We ran rev-vdW-DF2//r2SCAN+rVV10 on the reaction H(g) → H(surface) on Au(100) + 8.9 H/nm² (adsorbed on the bare surface) (1.34 nm² cell) (remark: r2SCAN+rVV10 missed its lab check) and found that its coverage-averaged reaction energy, 0 → this coverage is -2.31 eV.
We ran r2SCAN meta-GGA on Bi diffusion via vacancies in Al3Sc (Pm-3m, #221) (on Al's site, paired with a vacancy of Al) and found that its QTAIM (Bader) net atomic charge of Bi at the saddle point is -1.29 e, its magnetic moment of Bi at the transition state is 0 μ_B, its V_rel (saddle point) is 15.1 Å3, its minimum Bi-Sc distance at the transition state is 2.90 Å and its minimum Bi-Al distance at the transition state is 3.00 Å.
When Zn substituting for La in hexagonal La2O3 (charge +1, spin 1, about Cs symmetry, nucleus: La with 7 O at 2.34 to 2.79 Å, 2.79 Å from the atom with the most spin, mean of 2 alike) is calculated with PBEsol on HSE06 geometries (remark: a lower, rearranged state exists; the isotropic part lacks core polarization), the isotropic hyperfine constant a_iso of ¹³⁹La is -4.25 MHz and the ¹³⁹La dipolar hyperfine term A_dip (A∥ = A_iso + 2A_dip) is -0.50 MHz.
When an O atom (bonded to 2 Si at 1.61 to 1.63 Å with an angle of 137°; 4.7 Å from the defect's centre; 5.3 Å into the amorphous SiO2 from the interface at the C face (000-1) of 4H-SiC) at an O vacancy (charge 0; 2.5 Å into the amorphous SiO2 from the interface at the C face (000-1) of 4H-SiC) in a stack of 4H-SiC/SiO2 heterostructure formed on the polar faces is calculated with r2SCAN ΔSCF on HSE06 geometries (remark: atoms' shifts narrowly missed their lab check; one small model of the interface), the O 1s core-electron binding energy shift (ΔCEBE), zeroed at the interior average of the amorphous SiO2 film without the defect is -0.09 eV.
When the etch step (*O)2Si(OH)2 + H2O(g) → (*O)Si(OH)3 + *OH (H2O breaking the Si-O back bond; once the site has reacted with 1 H2O) on amorphous Si2N2O with 1.7 NH2, 3.4 OH and 3.4 NH per nm² (at the Si that starts bonded to O at 1.60, O at 1.63, O at 1.63 and O at 1.63 Å, whose 1.60 Å bond breaks, 1.18 nm² cell) is calculated with RPBE//r2SCAN+rVV10 (remark: r2SCAN+rVV10 missed its lab check on barriers; its edge-sharing tetrahedra may be unusually reactive; one patch of a glass that a learned potential made; one site of one small amorphous model; the surface is metastable, as it has a lower form), the activation energy from the adsorbed state is 1.54 eV, the ΔE‡ measured from the separated reactants is 1.11 eV and the reverse barrier is 1.93 eV.
We ran r2SCAN meta-GGA on a substitutional Mg atom in C (Fd-3m, #227) (net spin 3 μB at charge +1 and 2 μB at charge 0) (remark: such values missed their lab check) and found that its emission FWHM at 0 K for hole capture in charge state 0 is 0.26 eV.
We ran transition-state theory on rev-vdW-DF2//r2SCAN+rVV10 on the etch step CHF3(g) → CHF2 (on 2 Ru) + F (on 1 Ru) (CHF3 breaking its C-F bond) on Ru(0001) at zero adsorbate coverage (1.01 nm² cell) (remark: not checked against measurements; a lower path may exist; its electronic state is in doubt) and found that its log10 of the reaction rate per free site (s⁻¹) from the gas at 1 Torr and 25 °C is -21.1, its log10 of the reaction rate per free site (s⁻¹) from the gas at 1 Torr and 250 °C is -10.7, its log10 of the reaction rate per free site (s⁻¹) from the gas at 1 Torr and 600 °C is -4.9 and its log10 k (k in s⁻¹) at 25 °C, starting from the adsorbed state is -12.7.
We ran HSE06-D3(BJ)//r2SCAN+rVV10 on the reaction InCH3(g) → InCH3* (adsorption of a growth species) on H-covered (000-1) surface of InN (H on three top atoms in four, 1.30 nm² cell) (remark: not checked against measurements) and found that its energy of adsorption (negative when energetically favourable) is -1.52 eV.
When an O atom (bonded to 1 H at 0.97 Å, 1 Zn at 2.01 Å and 1 In at 2.10 Å; bonded to the added H; 6.7 Å into the amorphous InGaZnO4 from the interface) at interstitial H (charge +1; 6.8 Å into the amorphous InGaZnO4 from the interface) in a stack of a-HfO2 on a-InGaZnO4 is calculated with r2SCAN ΔSCF on HSE06 geometries (remark: atoms' shifts narrowly missed their lab check; one small model of the interface), the defect-induced shift in the O 1s binding energy of the same atom is 1.84 eV.
When gaseous Hf(NMe2)3(SMe)⁻ (doublet, anion of: tris(dimethylamido)(methanethiolato)hafnium) is calculated with ωB97X-D3(BJ) (remark: the ion is at best metastable), the θ_max(N–Hf–S) is 138 °.
We ran r2SCAN meta-GGA on MgF2 (P42/mnm) (rutile-type structure, in shear on (110) along [001], other stresses relaxed) and found that its strain perpendicular to the slip plane at a shear strain of 21% is 2.1 %, its strain perpendicular to the slip plane at a shear strain of 24.5% is 3.0 % and its strain perpendicular to the slip plane at a shear strain of 28% is 4.1 %.
We ran DFT (PBEsol) on CuPd (Pm-3m) (in tension along [100], other stresses relaxed) (remark: not checked against measurements; in r2SCAN an instability sets in before the peak) and found that its engineering strain corresponding to the ideal tensile strength is 6.8 %.